Relaxed structures from a DFT study of these cases:
- interstitial C in IrO2 (P42/mnm)
- a neutral Ir vacancy in IrO2 (P42/mnm)
- C trapped at a vacancy of Ir in IrO2 (P42/mnm)
- a neutral O vacancy in IrO2 (P42/mnm)
- C trapped at a vacancy of O in IrO2 (P42/mnm)
- C migration by the interstitial mechanism in IrO2 (P42/mnm); at rest C takes a site of O and pushes that atom out

They can include metastable forms, forms that only their symmetry keeps from distorting, and reference structures, such as a clean host or a free molecule. Many lattices were held, and may come from another functional. Learned potentials proposed many of the starting structures, and made any amorphous part.

A supercell (1 C, 48 Ir and 96 O atoms), relaxed in r2SCAN:
145
Lattice="9.0115 9.0115 0 -9.0115 9.0115 0 0 9.0115 9.5318" pbc="T T T"
Ir 0.026 0.03 0.003
O 1.397 1.444 0.002
Ir 4.526 4.559 0.002
O 1.377 5.893 0.003
O 3.105 7.63 0.002
Ir 4.505 9.015 0.003
O 1.386 10.396 0
O 5.899 10.4 -0.001
O 3.107 12.127 0.002
Ir 0.002 13.516 0.002
O -3.08 14.937 0.004
O -1.36 16.659 0.003
O 0.666 3.591 1.589
O -0.869 5.375 1.589
O 3.672 5.427 1.589
Ir -2.249 6.739 1.589
Ir 2.24 6.765 1.589
O -3.663 8.06 1.589
O 0.842 8.141 1.589
O 5.378 8.16 1.589
C -5.154 9.844 1.589
O -0.873 9.859 1.589
O 3.64 9.875 1.589
O 8.163 9.896 1.589
O -4.909 11.08 1.587
Ir -2.236 11.279 1.589
Ir 2.247 11.26 1.589
Ir 6.752 11.268 1.589
Ir -6.83 11.435 1.589
O 0.859 12.649 1.589
O 5.357 12.65 1.589
O -3.486 12.832 1.589
O -0.84 14.398 1.589
O 3.641 14.369 1.589
Ir -2.224 15.798 1.589
Ir 2.247 15.756 1.589
O 0.895 17.191 1.589
Ir -0.035 4.516 3.191
O 1.378 5.893 3.174
O -1.401 7.613 3.188
O 3.105 7.63 3.176
Ir -4.508 8.949 3.184
Ir -0.009 9.007 3.179
Ir 4.505 9.015 3.175
O -3.083 10.354 3.181
O 1.387 10.396 3.178
O 5.899 10.4 3.179
O -1.38 12.122 3.182
O 3.107 12.127 3.175
O 7.587 12.143 3.188
O -6.044 12.346 3.224
Ir 0.003 13.516 3.176
Ir 4.503 13.513 3.182
Ir -4.485 13.57 3.176
O -3.081 14.937 3.173
O 1.391 14.902 3.181
O 5.905 14.897 3.197
O 3.108 16.604 3.181
O -1.36 16.659 3.175
Ir 0.026 18.053 3.174
O 1.397 19.467 3.176
O -3.649 12.654 4.75
O -0.852 5.375 4.782
Ir 2.248 6.758 4.763
O 0.857 8.146 4.765
O -5.352 9.877 4.752
O -0.858 9.874 4.773
O 3.642 9.88 4.765
Ir -6.758 11.292 4.768
Ir -2.256 11.256 4.76
Ir 2.253 11.263 4.764
Ir 6.753 11.265 4.771
O 0.857 12.649 4.764
O 5.358 12.648 4.773
O -5.353 14.409 4.774
O -0.85 14.39 4.755
O 3.647 14.379 4.773
Ir -2.231 15.785 4.754
Ir 2.251 15.764 4.771
Ir 6.772 15.76 4.798
O -3.634 17.163 4.755
O 0.88 17.175 4.761
O -0.85 18.9 4.766
O 0.83 21.663 4.781
O 5.409 17.115 4.865
O -1.404 12.134 6.347
O 3.112 12.138 6.349
Ir -4.502 13.519 6.348
Ir -0.006 13.517 6.345
O -3.087 14.89 6.329
O -5.901 16.635 6.348
O -1.365 16.627 6.341
Ir -4.496 18.017 6.342
O -1.365 7.615 6.369
Ir 0.012 9.018 6.358
O -3.113 10.398 6.354
O 1.412 10.391 6.357
O -5.9 12.138 6.36
Ir 4.509 13.519 6.362
O -7.623 14.905 6.352
O 1.388 14.905 6.357
O 5.925 14.89 6.381
O 3.111 16.636 6.362
Ir 0.012 18.029 6.351
Ir 4.515 18.017 6.367
O -3.114 19.409 6.355
O 1.411 19.403 6.353
O -1.404 21.145 6.363
Ir -0.007 22.528 6.365
O -3.603 17.115 7.844
O -0.85 9.889 7.944
Ir -2.259 11.265 7.938
Ir 2.253 11.292 7.942
O -3.653 12.648 7.937
O 0.83 12.652 7.929
O -5.365 14.378 7.936
O -0.852 14.387 7.928
O 3.659 14.41 7.935
Ir -6.761 15.764 7.939
Ir -2.24 15.76 7.912
Ir 2.248 15.77 7.946
O -8.132 17.176 7.948
O 0.857 17.158 7.945
O -0.858 18.886 7.937
O 3.643 18.891 7.944
Ir -2.256 20.268 7.95
Ir 2.253 20.274 7.945
O 0.856 21.661 7.945
Ir 6.781 15.785 7.956
O 5.377 17.164 7.955
O -5.353 18.889 7.957
O -3.649 21.665 7.96
O -0.85 23.401 7.954
O -1.425 12.142 9.521
O 2.966 12.347 9.486
Ir -0.035 13.527 9.519
O -3.107 14.897 9.513
O -5.903 16.604 9.529
O -1.402 16.625 9.521
Ir -4.508 17.96 9.525
Ir -0.01 18.018 9.53
O -3.082 19.365 9.528
O -1.379 21.134 9.528
Ir 4.503 22.525 9.528
O 1.391 23.913 9.528

A supercell (1 C, 48 Ir and 96 O atoms), relaxed in r2SCAN:
145
Lattice="9.0115 9.0115 0 -9.0115 9.0115 0 0 9.0115 9.5318" pbc="T T T"
O -1.387 3.139 0.01
Ir 4.495 4.5 0.002
O -1.386 7.621 0.003
O 3.123 7.625 0.004
Ir 0.001 9.016 0.001
Ir 4.515 9.013 0.007
Ir 8.978 9.007 0.002
O 1.393 10.405 0.001
O 5.898 10.413 0.004
O 3.122 12.125 0
Ir -0.003 13.503 0.001
O -3.118 14.888 0.007
O -1.381 16.588 0.008
O -6.093 9.493 1.04
O 0.884 3.769 1.619
O -0.874 5.394 1.593
O 3.64 5.376 1.587
Ir -2.266 6.776 1.597
Ir 2.251 6.769 1.589
O 5.376 8.143 1.589
O -3.652 8.173 1.576
O 0.863 8.16 1.591
O -0.859 9.877 1.588
O 3.647 9.874 1.589
O 8.109 9.852 1.594
Ir -6.865 11.321 1.552
Ir -2.246 11.265 1.59
Ir 2.258 11.264 1.588
Ir 6.759 11.277 1.591
O -3.673 12.626 1.595
O 0.872 12.654 1.589
O 5.375 12.669 1.589
O -0.864 14.363 1.589
O 3.645 14.37 1.591
Ir -2.256 15.751 1.592
Ir 2.261 15.757 1.58
O 0.834 17.136 1.583
C -5.471 9.982 2.024
Ir -0.016 4.537 3.195
O 1.37 5.925 3.182
O -1.399 7.627 3.195
O 3.121 7.618 3.178
Ir -0.001 9.016 3.182
Ir 4.511 9.007 3.171
Ir -4.458 9.067 3.241
O -3.033 10.406 3.216
O 1.39 10.406 3.174
O 5.892 10.409 3.173
O -1.369 12.131 3.176
O 3.126 12.122 3.176
O 7.622 12.137 3.179
O -6.016 12.235 3.186
Ir -4.518 13.518 3.175
Ir 0.015 13.522 3.175
Ir 4.508 13.522 3.179
O -3.11 14.889 3.177
O 1.395 14.924 3.179
O 5.892 14.919 3.188
O -1.39 16.605 3.176
O 3.151 16.622 3.186
Ir -0.023 18.007 3.177
O 1.295 19.462 3.192
Ir 2.249 6.758 4.763
O 0.867 8.156 4.769
O -5.344 9.909 4.813
O -0.851 9.879 4.78
O 3.631 9.858 4.753
Ir -2.222 11.283 4.783
Ir 2.256 11.262 4.759
Ir 6.757 11.265 4.763
O -3.641 12.651 4.759
O 0.88 12.668 4.766
O 5.373 12.661 4.765
O -5.367 14.385 4.765
O -0.856 14.374 4.761
O 3.645 14.381 4.77
O 8.136 14.367 4.78
Ir -2.249 15.755 4.762
Ir 2.267 15.782 4.765
Ir 6.768 15.754 4.791
O 5.409 17.129 4.836
O -3.631 17.153 4.753
O 0.873 17.169 4.76
O -0.88 18.869 4.767
Ir 2.227 20.29 4.773
O 0.84 21.674 4.772
O 1.369 10.416 6.344
O 3.137 12.106 6.34
Ir -4.504 13.509 6.348
O -7.647 14.908 6.339
O -5.887 16.61 6.348
O -1.368 16.611 6.344
Ir -4.504 18.015 6.327
O -3.126 19.417 6.341
O -1.37 7.595 6.374
Ir 0.002 9.008 6.362
O -3.097 10.414 6.37
O -5.902 12.129 6.354
O -1.372 12.143 6.371
Ir 0.015 13.534 6.351
Ir 4.505 13.512 6.355
O -3.108 14.898 6.353
O 1.397 14.928 6.351
O 5.903 14.892 6.37
O 3.13 16.641 6.362
Ir 0.002 18.022 6.353
Ir 4.527 18.026 6.383
O 1.389 19.411 6.364
O -1.394 21.128 6.357
Ir -0.012 22.52 6.359
O -0.893 9.854 7.941
Ir 2.223 11.279 7.922
O -3.636 12.661 7.944
O 0.883 12.707 7.934
O -5.38 14.351 7.926
O -0.859 14.375 7.936
O 3.645 14.383 7.943
Ir -6.767 15.736 7.926
Ir -2.231 15.757 7.939
Ir 2.26 15.782 7.943
O -3.544 17.193 7.898
O 0.869 17.171 7.944
O -5.405 18.853 7.9
O -0.868 18.882 7.942
Ir -2.262 20.27 7.942
Ir 2.256 20.274 7.946
O -3.653 21.657 7.945
O 0.859 21.659 7.942
Ir -2.242 11.278 7.953
Ir 6.76 15.752 7.956
O -8.135 17.166 7.957
O 5.382 17.154 7.96
O 3.653 18.895 7.955
O -0.869 23.372 7.95
Ir -4.495 17.961 9.43
O 1.125 10.623 9.486
O 3.087 12.132 9.504
Ir -4.504 13.52 9.529
Ir -0.001 13.555 9.528
O -3.116 14.919 9.53
O 1.386 14.938 9.527
O -5.808 16.481 9.466
O -3.141 19.422 9.523
O -1.401 21.131 9.527
O 1.388 23.899 9.529

A supercell (1 C, 47 Ir and 96 O atoms), relaxed in r2SCAN:
144
Lattice="9.0115 9.0115 0 -9.0115 9.0115 0 0 9.0115 9.5318" pbc="T T T"
O -1.399 3.115 0
Ir -4.506 4.511 0
Ir -0.002 4.499 0
Ir 4.486 4.486 0
O -3.108 5.901 0
O 1.388 5.895 0
O 5.864 5.874 0
O -5.773 7.533 0
O -1.38 7.618 0
O 3.104 7.62 0
O 7.566 7.586 0
C -7.94 8.936 0.001
Ir -4.47 9.009 0
Ir 0.005 9.013 0
Ir 4.497 9.01 0
O -7.668 10.215 0
O -3.107 10.414 0
O 1.391 10.407 0
O 5.889 10.406 0
O -5.914 12.1 0
O -1.388 12.127 0
O 3.115 12.127 0
Ir 0.004 13.51 0
O 1.439 14.851 0
O 0.976 17.343 1.154
O 0.852 3.631 1.593
O -0.857 5.367 1.589
O 3.632 5.362 1.588
Ir -2.24 6.759 1.594
Ir 2.247 6.758 1.595
O 5.351 8.136 1.584
O -3.614 8.159 1.596
O 0.864 8.156 1.599
O -5.365 9.857 1.588
O -0.851 9.87 1.597
O 3.638 9.872 1.589
O 8.1 9.938 1.631
Ir -6.759 11.253 1.607
Ir -2.244 11.262 1.592
Ir 2.255 11.266 1.591
Ir 6.758 11.26 1.595
O -3.645 12.648 1.587
O 0.86 12.651 1.592
O 5.367 12.663 1.581
O 3.649 14.35 1.624
O -0.87 14.38 1.576
Ir 2.3 15.734 1.558
Ir -2.266 15.765 1.552
O -1.389 16.646 3.127
Ir -0.051 18.099 3.102
Ir -0.001 4.511 3.181
O 1.384 5.907 3.191
O -1.377 7.62 3.191
O 3.106 7.62 3.189
Ir -4.499 9.009 3.178
Ir 0.011 9.005 3.202
Ir 4.498 9.009 3.178
O -3.108 10.397 3.179
O 1.394 10.404 3.187
O 5.873 10.419 3.177
O -5.902 12.137 3.167
O -1.382 12.123 3.181
O 3.123 12.123 3.183
O 7.602 12.146 3.178
Ir -4.502 13.525 3.171
Ir -0.001 13.526 3.172
Ir 4.516 13.514 3.193
O -3.112 14.912 3.178
O 1.367 14.935 3.153
O 5.907 14.912 3.189
O 3.11 16.643 3.155
O 1.38 19.433 3.179
Ir -2.246 15.779 4.749
Ir 2.24 15.783 4.744
O 0.855 17.178 4.712
O -0.875 18.863 4.74
O -0.857 5.38 4.774
Ir -2.246 6.768 4.783
Ir 2.24 6.772 4.788
O -3.641 8.152 4.772
O 0.855 8.166 4.82
O -0.875 9.852 4.792
O 3.639 9.872 4.77
Ir -6.76 11.269 4.766
Ir -2.257 11.267 4.77
Ir 2.251 11.269 4.766
Ir 6.755 11.267 4.762
O -8.149 12.665 4.772
O -3.637 12.657 4.75
O 0.863 12.665 4.76
O 5.374 12.658 4.782
O -5.37 14.383 4.763
O -0.857 14.391 4.758
O 3.642 14.383 4.769
O -3.641 17.164 4.76
O 3.639 18.883 4.761
O -5.888 12.123 6.349
Ir -4.495 13.514 6.339
O -3.105 14.912 6.342
O 1.384 14.918 6.341
O -1.377 16.631 6.341
O 3.106 16.631 6.343
Ir 0.011 18.017 6.33
O 1.394 19.416 6.345
O -1.389 7.635 6.405
Ir -0.051 9.088 6.43
O -3.138 10.419 6.355
O 1.38 10.421 6.353
O -1.41 12.146 6.354
O 3.11 12.137 6.365
Ir -0.001 13.523 6.351
Ir 4.509 13.525 6.361
O -7.644 14.935 6.38
O 5.899 14.912 6.354
O -5.902 16.644 6.377
Ir -4.499 18.02 6.354
Ir 4.498 18.02 6.354
O -3.108 19.408 6.352
O -1.382 21.135 6.351
Ir -0.001 22.538 6.36
O -0.911 9.938 7.901
Ir -2.254 11.26 7.936
Ir 2.253 11.253 7.925
O 0.852 12.643 7.939
O -5.361 14.35 7.908
O -0.857 14.378 7.943
O 3.632 14.374 7.944
Ir -2.24 15.77 7.937
Ir 2.247 15.77 7.937
O 5.351 17.147 7.948
O -3.614 17.171 7.936
O 0.864 17.168 7.933
O -5.365 18.868 7.944
O -0.852 18.881 7.935
O 3.638 18.883 7.943
Ir -2.244 20.274 7.94
Ir 2.255 20.277 7.94
O -3.645 21.66 7.944
O 0.861 21.663 7.94
O -3.645 12.663 7.951
Ir -6.711 15.735 7.974
Ir 6.746 15.765 7.98
O -0.87 23.391 7.956
O -8.035 17.343 8.379

A supercell (1 C, 48 Ir and 95 O atoms), relaxed in r2SCAN:
144
Lattice="9.0115 9.0115 0 -9.0115 9.0115 0 0 9.0115 9.5318" pbc="T T T"
Ir 0.059 0.059 -0.001
C 1.391 1.393 0.001
O -1.382 3.11 0
O 3.109 3.111 -0.001
Ir -4.505 4.508 0
Ir -0.005 4.515 0
Ir 4.497 4.498 0
O -3.113 5.898 0
O 1.389 5.9 -0.001
O 5.881 5.881 0
O -5.905 7.632 -0.001
O -1.39 7.623 0
O 3.115 7.618 0
O 7.583 7.582 0
Ir -4.498 9.006 -0.001
Ir -0.001 9.012 -0.001
Ir 4.504 9.009 0
O -3.113 10.401 -0.001
O 1.39 10.401 0
O 5.895 10.4 0
O -1.396 12.128 -0.001
O 3.114 12.127 0
Ir -0.004 13.516 0
O 1.388 14.907 -0.001
Ir -6.789 11.235 1.549
O 0.859 3.651 1.583
O -0.861 5.374 1.591
O 3.639 5.359 1.599
Ir -2.252 6.761 1.589
Ir 2.253 6.757 1.59
O 0.862 8.149 1.588
O 5.361 8.139 1.587
O -3.641 8.15 1.591
O -5.363 9.87 1.583
O -0.863 9.876 1.588
O 3.643 9.874 1.588
O 8.145 9.87 1.592
Ir -2.256 11.265 1.59
Ir 2.251 11.263 1.589
Ir 6.76 11.261 1.587
O -3.654 12.651 1.599
O 0.86 12.655 1.588
O 5.37 12.653 1.584
O -0.872 14.373 1.587
O 3.641 14.383 1.584
Ir -2.266 15.758 1.582
Ir 2.248 15.772 1.587
O 0.857 17.157 1.592
Ir 0.002 4.507 3.177
O 1.391 5.897 3.181
O -1.392 7.622 3.178
O 3.113 7.621 3.177
Ir -4.505 9.014 3.177
Ir -0.001 9.012 3.176
Ir 4.505 9.01 3.176
O -3.115 10.403 3.181
O 1.387 10.399 3.179
O 5.897 10.4 3.176
O -1.392 12.127 3.177
O 3.116 12.128 3.173
O 7.622 12.127 3.174
O -5.872 12.151 3.237
Ir -4.505 13.519 3.199
Ir -0.002 13.517 3.176
Ir 4.507 13.52 3.168
O -3.115 14.909 3.182
O 1.389 14.908 3.176
O 5.897 14.91 3.173
O -1.398 16.628 3.172
O 3.113 16.636 3.174
Ir -0.004 18.02 3.176
O 1.388 19.412 3.163
O -0.863 5.368 4.766
Ir 2.252 6.761 4.768
O -3.645 8.15 4.766
O 0.858 8.147 4.765
O -5.368 9.876 4.768
O -0.864 9.872 4.766
O 3.644 9.876 4.764
Ir -6.753 11.271 4.766
Ir -2.252 11.265 4.768
Ir 2.259 11.271 4.765
Ir 6.76 11.265 4.763
O -8.149 12.656 4.767
O -3.632 12.666 4.778
O 0.863 12.655 4.764
O 5.38 12.666 4.753
O -5.357 14.393 4.778
O -0.862 14.379 4.765
O 3.653 14.392 4.753
Ir -2.255 15.769 4.764
Ir 2.252 15.773 4.763
Ir 6.757 15.769 4.766
O -3.645 17.161 4.765
O 0.859 17.159 4.765
O -0.865 18.883 4.765
O 3.139 12.151 6.294
Ir 4.507 13.519 6.332
O 5.896 14.909 6.349
O -1.397 7.615 6.359
Ir -0.005 9.008 6.354
O -3.115 10.401 6.355
O 1.389 10.4 6.368
O -5.896 12.129 6.358
O -1.389 12.126 6.357
Ir -4.504 13.52 6.363
Ir 0.001 13.519 6.354
O -7.623 14.908 6.355
O -3.113 14.909 6.358
O 1.39 14.909 6.351
O -5.898 16.635 6.357
O -1.392 16.633 6.352
O 3.114 16.633 6.354
Ir -4.505 18.025 6.354
Ir -0.001 18.023 6.355
Ir 4.505 18.022 6.355
O -3.115 19.414 6.35
O 1.387 19.411 6.352
O -1.392 21.138 6.353
Ir -0.002 22.529 6.355
O -0.866 9.871 7.939
Ir -2.252 11.261 7.944
O -3.643 12.652 7.947
O 0.858 12.661 7.948
O -5.37 14.383 7.947
O -0.861 14.384 7.94
O 3.639 14.371 7.932
Ir -6.763 15.773 7.943
Ir -2.252 15.772 7.942
Ir 2.253 15.768 7.941
Ir 6.745 15.758 7.949
O -8.155 17.156 7.938
O -3.64 17.162 7.94
O 0.862 17.161 7.943
O 5.36 17.151 7.944
O -5.362 18.882 7.948
O -0.863 18.887 7.943
O 3.643 18.885 7.943
Ir -2.256 20.277 7.941
Ir 2.251 20.275 7.943
O -3.654 21.663 7.932
O 0.861 21.666 7.943
O -0.873 23.385 7.944
Ir 2.223 11.234 7.982
